Computed values

PBEsol run on configuration 410031 of the +2 charge state of the defect formed by inserting 1 carbon atom(s) and 2 silicon atom(s) into the Si lattice finished: energy relative to the starting structure = -0.32 eV